Calculated properties

According to DFT-r2SCAN, an O atom (of a hydroxyl; neighbours Zn at 1.91 Å (which has 4 O), Zn at 1.97 Å (3 O); H at 1.002 Å; 1.0 Å from the defect) at interstitial H (charge -1; as a hydroxyl; nearest metals Zn at 2.4 Å, Zn at 2.5 Å, Zn at 2.7 Å, In at 3.2 Å and Ga at 3.3 Å) in amorphous InGaZnO₄ with a low mass density of 5.53 g cm⁻³ (remark: not checked against measurements; a learned potential made the glass; it may ionize in a larger cell; metals trap two of the electrons, and in HSE06 such forms are almost never as stable as charge +1; includes a lasting rearrangement of the glass; without the cell's charged background, about 0.2 eV higher per unit of positive charge; with the core hole its sign may differ) has an initial-state O 1s core-level binding energy shift relative to the O average in the defect-free film of 0.10 eV and an initial-state ΔBE(O 1s) vs. the same atom without the defect of 0.41 eV.